Calculated properties

## Sc2HfGe7Te12 (C2/m)
r2SCAN+rVV10 results
G-modulus: 28 GPa
E: 68 GPa